First-principles data

## silanol-terminated SiO2 (α-cristobalite, (101) face) with 4.9 single ≡Si–OH sites per nm², surface O atom (bonded to H and Si, and to In of the adsorbate; donating an H bond to O; level with the adsorbate-free surface's top heavy atom) beside intact adsorbed InEt3, coverage 0.61 per nm²
HSE06 ΔSCF on r²SCAN+rVV10 geometries results
remark: its lab check passed, but had no case like this
E_B(O 1s) (adsorbate-free surface E_vac = 0, calibrated to one experimental line): 538.62 eV
XPS chemical shift of O 1s from the substrate component: 0.67 eV

## hydroxylated monoclinic HfO2(001), with 7.6 bridging OH per nm², surface O atom (bonded to H and 2 Hf, and to Hf of the adsorbate; 0.1 Å above the adsorbate-free surface's top heavy atom) beside the adsorbed product of the step O-H* + Hf(NMe2)4 → O-Hf(NMe2)3* + HNMe2, coverage 0.95 per nm²
HSE06 ΔSCF on r²SCAN+rVV10 geometries results
remark: its lab check passed, but had no case like this; the product may have lower forms
E_B(O 1s) (adsorbate-free surface E_vac = 0, calibrated to one experimental line): 537.19 eV
XPS chemical shift of O 1s from the substrate component: 1.88 eV

## non-crystalline Al2O3 carrying 7.2 OH per nm² of surface, surface O atom (bonded to 3 Al; accepting an H bond from O; 2.9 Å below the adsorbate-free surface's top heavy atom) beside intact adsorbed SiH2I2, coverage 0.90 per nm²
PBEsol ΔSCF on r²SCAN+rVV10 geometries results
remark: its lab check passed, but had no case like this; one small patch, and a learned potential made the glass; the surface is metastable, as it has a lower form; partly dissociated, with a bond stretched by over 18%; a bond of the surface opens
E_B(O 1s) (adsorbate-free surface E_vac = 0, calibrated to one experimental line): 536.14 eV
XPS chemical shift of O 1s from the substrate component: 0.10 eV